First-principles data

LDA run on SrMgO₄ (strontium magnesium oxide) (C2) (remark: doubtful: it includes the strain energy of another functional's geometry) finished: formation energy per atom = -2.14 eV per atom
r²SCAN run on CsRbKCu₃AsP (R3m), (1+1) SL finished: m_e* = 0.58 mₑ
r²SCAN run on Mo-Cr-Ni compound MoCrNi (Imma) finished: formation energy per atom = 0.17 eV per atom
PBEsol run on Rb₂Cd₂SbBi (P4mm) finished: formation energy per atom = -0.35 eV per atom
MACE-MPA-0+D3(BJ) (machine-learned potential) run on BaSrCaSnO (Pmm2), 2 + 2 superlattice finished: bulk modulus B_0 = 49 GPa
PET-OMat-S (machine-learned potential) run on Rb₂SrCaAsP (Pm), (2+2) SL finished: bulk modulus B_0 = 20 GPa
PBEsol run on Na₂TiAlTe₄ (sodium titanium aluminum telluride) (P-3m1), (1+1) SL finished: calculated energy band gap = 0.00 eV
PBEsol run on Nb-Ni compound NbNi₂ (Immm) finished: V/N = 12.6 Å3/atom